K2Sn3Te5 (C2/m, No. 12)
functional: SevenNet-l3i5+D3(BJ) (machine-learned potential)
remark: without LO-TO splitting
highest phonon wavenumber at q = 0 (without LO–TO splitting): 138 cm-1

EuBi2O4Cl (P4/mmm, No. 123)
functional: mBEEF
density of states within about 0.4 eV of the Fermi energy: 0.213 states/eV per atom
degree of spin polarisation around EF: 98.92 %
largest atomic spin magnetic moment: 6.088 Bohr magnetons

Na2ZrTeO6 (R-3, No. 148), substitutional vanadium impurity at the Zr site, 1 of 4 replaced
functional: PBEsol+SOC
computed largest gap near EF: 1.683 eV
computed electronic gap between occupied and empty levels: 0.000 eV

(110)-oriented Ti2MoNi surface (P4/mmm, No. 123), 8.7 Å thick
functional: HSE
remark: doubtful: it includes the strain energy of another functional's geometry
specific surface energy: 2.28 J/m2

Co2NiAg (P4/mmm), Zn substituting for Ni, 1 in 8
functional: GGA-PBEsol
density of states within about 0.4 eV of the Fermi energy: 1.295 states/eV per atom
degree of spin polarisation around EF: -74.94 %
largest atomic spin magnetic moment: 1.755 Bohr magnetons

HfS3 (P21/m), La substituting for Hf, 1 in 8
functional: vdW-DF-cx
computed largest gap near EF: 1.038 eV
computed electronic gap between occupied and empty levels: 0.000 eV
measured: undoped HfS3 (ZrSe3 type, P21/m): optical gap = 2.8 eV (optical absorption)

HfCoSi (P4/nmm), neutral Hf vacancy, 24-atom cell, from the pure elements
functional: LDA
remark: doubtful: it includes the strain energy of another functional's geometry
defect formation enthalpy ΔHf: 4.51 eV

(110)-oriented Na3BrI2 surface (I4/mmm, No. 139), 15.7 Å thick
functional: HSE
computed band gap: 4.81 eV

A15 V3Sn, substitutional Mg impurity at the Sn site (Mg_Sn), 1 of 8 replaced
functional: HSE
density of states within about 0.4 eV of the Fermi energy: 0.930 states/eV per atom

(010)-oriented Sc2GaTe surface (Cmcm, No. 63), 11.0 Å thick
functional: GGA-PBEsol
specific surface energy: 0.28 J/m2

Ni2Zn3Ge (Fd-3m, No. 227), substitutional Fe impurity at the Ni site (FeNi), 1 of 8 replaced
functional: r²SCAN
density of states within about 0.4 eV of the Fermi energy: 0.332 states/eV per atom
degree of spin polarisation around EF: -12.04 %
largest atomic spin magnetic moment: 2.266 Bohr magnetons

Cr4Hf2Ge5 (Ibam, No. 72), neutral missing Hf atom (VHf), simulation box of 44 atoms
functional: GGA-PBEsol
remark: doubtful
average outward displacement of the defect's nearest neighbors: -0.061 Å
max. displacement of host atoms: 0.453 Å